{"formula": "GaAl4P5", "sg": "Imm2", "case": "(100) surface, 7.7 Å film", "xc": "revPBE+D3(BJ)", "remark": "doubtful: it includes the strain energy of another functional's geometry", "surface energy σ [J/m2]": 1.25}
{"formula": "cubic Mo1 Nb1", "sg": "Pm-3m", "case": "(110) surface plane, 13.7 Å thick film", "xc": "GGA-PBE", "surface energy σ [J/m2]": 2.59}
{"formula": "tetragonal In1 N4 Sc2 Y1", "sg": "I4/mmm", "case": "(100) surface plane, 4.6 Å thick film", "xc": "PET-OMAD-S (machine-learned potential)", "surface energy σ [J/m2]": 0.95}
{"formula": "Ni2InBi", "sg": "Pmn21", "case": "(100) surface, 6.0 Å film", "xc": "SevenNet-l3i5 (machine-learned potential)", "surface energy σ [J/m2]": 0.88}
{"formula": "ilmenite-type magnesium metasilicate", "case": "(0001) surface plane, 13.7 Å thick film", "xc": "revTPSS", "remark": "doubtful: it includes the strain energy of another functional's geometry", "surface energy σ [J/m2]": 1.15}
{"formula": "ilmenite-type cadmium metastannate", "case": "(0001) surface plane, 20.0 Å thick film", "xc": "GGA-PBEsol", "surface energy σ [J/m2]": 0.59}
{"formula": "monoclinic C1 N2 Ta3", "sg": "Cm", "case": "(010) surface plane, 5.9 Å thick film", "xc": "GGA-PBEsol", "surface energy σ [J/m2]": 3.25}
{"formula": "cubic copper", "sg": "Fm-3m", "case": "(001) surface plane, 8.9 Å thick film", "observed": "Cu (Fm-3m): mean surface energy = 1.6 J/m² (solid just below melting point, approximate)", "xc": "PW91", "surface energy σ [J/m2]": 1.76}
{"formula": "orthorhombic Cu2 Mn1 Sn1", "sg": "Ama2", "case": "(100) surface plane, 4.3 Å thick film", "xc": "GGA-PBE", "remark": "not the ground state; doubtful: it includes the strain energy of another functional's geometry", "surface energy σ [J/m2]": 0.98}
{"formula": "HfTi4N5", "sg": "Immm", "case": "(001) surface, 15.3 Å film", "xc": "GGA-PBE", "surface energy σ [J/m2]": 2.61}
{"formula": "orthorhombic Ge1 Mo1 Si1", "sg": "Pmn2_1", "case": "(100) surface plane, 3.4 Å thick film", "xc": "GGA-PBE", "surface energy σ [J/m2]": 1.83}
{"formula": "trigonal Al3 As2 P1", "sg": "P3m1", "case": "(11-20) surface plane, 5.9 Å thick film", "xc": "r²SCAN", "remark": "doubtful: it includes the strain energy of another functional's geometry", "surface energy σ [J/m2]": 0.96}
{"formula": "trigonal Mg1 S1 Se1 Zn1", "sg": "P3m1", "case": "(11-20) surface plane, 4.1 Å thick film", "xc": "SCAN", "remark": "doubtful: it includes the strain energy of another functional's geometry", "surface energy σ [J/m2]": 0.45}
{"formula": "monoclinic sodium hydroxide", "sg": "P2_1/m", "case": "(010) surface plane, 10.1 Å thick film", "xc": "r²SCAN", "surface energy σ [J/m2]": 0.51}
{"formula": "trigonal N2 Ta1 W1", "sg": "P3m1", "case": "(11-20) surface plane, 6.1 Å thick film", "xc": "PET-OMat-S (machine-learned potential)", "surface energy σ [J/m2]": 0.99}
{"formula": "tetragonal Br1 Cl5 Cs2 Sn1", "sg": "I4mm", "case": "(100) surface plane, 14.8 Å thick film", "xc": "r²SCAN", "remark": "doubtful: it includes the strain energy of another functional's geometry", "surface energy σ [J/m2]": 0.12}
{"formula": "rhombohedral Al1 In1 O3", "sg": "R3c", "case": "(11-20) surface plane, 7.7 Å thick film", "xc": "MACE-MPA-0 (machine-learned potential)", "surface energy σ [J/m2]": 1.22}
{"formula": "rock-salt ZrC", "sg": "Fm-3m", "case": "(110) surface, 8.3 Å film", "observed": "ZrC (Fm-3m): mean surface energy = 0.9 J/m²", "xc": "DFT-LDA", "remark": "doubtful: it includes the strain energy of another functional's geometry", "surface energy σ [J/m2]": 3.67}
{"formula": "monoclinic Ag2 Cu1 Sn1", "sg": "P2_1/m", "case": "(010) surface plane, 4.5 Å thick film", "xc": "PET-MAD-S 1.6 (machine-learned potential)", "surface energy σ [J/m2]": 0.80}
{"formula": "AuS", "sg": "P63mc", "case": "(10-10) surface, 6.6 Å film", "xc": "DFT-LDA", "remark": "doubtful: it includes the strain energy of another functional's geometry", "surface energy σ [J/m2]": 0.37}
{"formula": "tetragonal Ba1 Fe2 S4", "sg": "I4/m", "case": "(100) surface plane, 10.9 Å thick film", "xc": "DFT-LDA", "remark": "doubtful", "surface energy σ [J/m2]": 0.45}
{"formula": "BaSrBi", "sg": "Imm2", "case": "(010) surface, 10.6 Å film", "xc": "GGA-PBEsol", "remark": "doubtful: it includes the strain energy of another functional's geometry", "surface energy σ [J/m2]": 0.43}
{"formula": "lacunar spinel GaTa4Se8", "case": "(001) surface plane, 10.3 Å thick film", "xc": "PET-OMat-S (machine-learned potential)", "surface energy σ [J/m2]": 0.28}
{"formula": "trigonal Co1 Ir2", "sg": "P-3m1", "case": "(0001) surface plane, 6.4 Å thick film", "xc": "GGA-PBEsol", "surface energy σ [J/m2]": 2.25}
{"formula": "double perovskite Cs2AgInF6", "case": "(110) surface plane, 9.6 Å thick film", "xc": "PET-OMAD-S (machine-learned potential)", "surface energy σ [J/m2]": 0.29}
{"formula": "SnGeO4", "sg": "I-4m2", "case": "(100) surface, 3.9 Å film", "xc": "CHGNet 0.3.0 (machine-learned potential)", "surface energy σ [J/m2]": 0.45}
{"formula": "tetragonal dicopper antimonide", "sg": "P4/nmm", "case": "(100) surface plane, 8.1 Å thick film", "xc": "GGA-PBE", "surface energy σ [J/m2]": 0.77}
{"formula": "Mo2Cr", "sg": "I4/mmm", "case": "(110) surface, 8.7 Å film", "xc": "r²SCAN", "remark": "doubtful: it includes the strain energy of another functional's geometry", "surface energy σ [J/m2]": 3.02}
{"formula": "rhombohedral magnesium tin nitride", "sg": "R3m", "case": "(11-20) surface plane, 5.1 Å thick film", "xc": "r2SCAN+rVV10", "remark": "doubtful: it includes the strain energy of another functional's geometry", "surface energy σ [J/m2]": 1.73}
{"formula": "orthorhombic Al2 Ga1 Sb3", "sg": "Imm2", "case": "(010) surface plane, 13.0 Å thick film", "xc": "SevenNet-0+D3(BJ) (machine-learned potential)", "surface energy σ [J/m2]": 0.69}
{"formula": "cubic Cu2 Ni1", "sg": "Fm-3m", "case": "(111) surface plane, 9.5 Å thick film", "xc": "MEAM (force field)", "surface energy σ [J/m2]": 0.94}
{"formula": "monoclinic Al1 Ga1 N3 Y1", "sg": "P2_1", "case": "(100) surface plane, 15.3 Å thick film", "xc": "GGA-PBE", "surface energy σ [J/m2]": 1.55}